Calculated properties

| Compound | Space group | Case | Theory | Result |
|---|---|---|---|---|
| F4 Fr1 K1 | C2/c, monoclinic | - | r²SCAN | energy above hull 34 meV/atom; density 3.58 g/cm³; formation energy with spin-orbit coupling -1.989 eV/atom |
| Sr2Zn(SeO3)3 | P-1 | - | r²SCAN | mean Bader charge (Sr) 1.70 e; mean Bader charge (Zn) 1.41 e; mean Bader charge (Se) 2.02 e; mean Bader charge (O) -1.21 e |
| Co2 La6 Pd1 | P-31m, trigonal | - | r2SCAN+rVV10 | volume 31.9 Å³ per atom |
| BaRhAl2 | Pnma | - | r²SCAN | energy of formation -0.58 eV per atom |
| BaVO3 | Pm-3m | - | HSE | calculated band gap 0.14 eV |
| F9 Li4 Zn2 | P-3c1, trigonal | - | r²SCAN | electrons per atom (filled shells, Zn 3d) 9.8; band centre from the Fermi level (filled shells, Zn 3d) -3.65 eV; electrons per atom (filled shells, F 2p) 5.7; band centre from the Fermi level (filled shells, F 2p) -1.96 eV |
| Y2Mg3Pd2 | C2/m | - | r²SCAN | reflectance (450 nm) 53 %; reflectance (550 nm) 59 %; reflectance (633 nm) 67 %; reflectance (650 nm) 68 % |
| Co1 O6 Pd1 Y2 | P21/c, monoclinic | - | r2SCAN+U | distance to the next valence band of its spin 0.00 eV |
| Al1 O6 Sb1 Sn1 | P-31c, trigonal | 119Sn nuclear gamma resonance (NGR) spectrum | r²SCAN | isomer shift against CaSnO3 or SnO2 (Sn) -0.02 mm/s; quadrupole splitting (Sn) 0.08 mm/s; field gradient Vzz (Sn) -1.01 ×10²¹ V/m²; field gradient's asymmetry (Sn) 0.00 |
| Al1 Co1 Ir1 Y2 | Imm2, orthorhombic | - | r²SCAN | bulk modulus 107 GPa |
| Mg1 O6 Pd1 Rh2 | Cmmm, orthorhombic | - | r²SCAN | permittivity at 633 nm (ε1) 7.7; permittivity at 633 nm (ε2) 2.8 |
| Hf1 P4 Y2 Zr1 | P2/m, monoclinic | - | r²SCAN | volume 20.2 Å³ per atom |